Computed values

formula; functional; remark; energy of reaction with all species adsorbed separately [eV]
surface reaction Al(CH3)3F(ads) + MoF5(ads) → Al(CH3)2F(ads) + Mo(CH3)F5(ads) on Mo(111); rev-vdW-DF2; this method puts whole depositions too far uphill; -0.69